According to r²SCAN+D4, Se substituting for Cl in BaH2O7Cl2 (C2/c) (1 in 4) has a net spin magnetic moment per cell of 1 μB and a largest local spin magnetic moment μ_spin of 0.215 μB.
At the DFT-r2SCAN level, Se substituting for Cl in Sb4O5Cl2 (P21/c) (1 in 8) shows a net spin magnetic moment per cell of 1 μB and a largest local spin magnetic moment μ_spin of 0.430 μB.
At the GFN1-xTB (tight binding) level, Ga6NP3As2 (Pm) shows a volume per atom of 21.3 Å³ per atom.
At the HISS level, trigonal InGa2AlP4(11-20) (P3m1) (film 5.9 angstroms in thickness) (remark: doubtful: it includes the strain energy of another functional's geometry) shows an E_surf of 0.86 J/m².
At the LC-ωPBE level, a neutral V(F) center (5-fold site) in hexagonal Rb2GeF6 (P63mc) (36-atom supercell) shows a calculated electronic gap between occupied and empty levels of 7.681 eV, a net spin magnetic moment per cell of 1 μB and a largest local spin magnetic moment μ_spin of 0.174 μB.
At the EAM (force field) level, orthorhombic MoPtPd(110) (Imm2) (film 11.2 angstroms in thickness) shows an E_surf of 1.80 J/m².
At the DFT-r2SCAN level, the (010) surface of Ag2HgSiSeTe3 (Cm) (4.4 Å film) shows an E_surf of 0.27 J/m².
According to r²SCAN+D4, rhombohedral BaCa2Mg2In2 (R-3m) has a calculated E_gap of 0.00 eV.
At the DFT-r2SCAN level, the (001) surface of Ba2LaO3 (Immm) (11.5 Å film) shows a mean nearest-neighbour distance of 2.524 Å, a vertical distance between the film's topmost and bottommost nuclei of 9.850 Å and a min. internuclear distance of 2.338 Å.
According to DFT-r2SCAN, orthorhombic BeCd4Te5(100) (Imm2) (film 8.9 angstroms in thickness) has a conduction band minimum below the vacuum level of 3.52 eV.
At the DFT-r2SCAN level, a Cd(Sn) center in tetragonal La2Ga2Sn (P4/mbm) (sublattice concentration 1/6) shows a unit-cell parameter a of 7.516 Å, a unit-cell parameter c of 4.681 Å, an average nearest-neighbor distance at the 4-coordinate dopant site of 2.935 Å and a relative change in mean atomic volume of 0.104 %.
According to SCAN0, a neutral Cl vacancy (site 1 of 3) in MoOCl3 (C2) (30-atom cell) has a net spin magnetic moment per cell of 7 μB.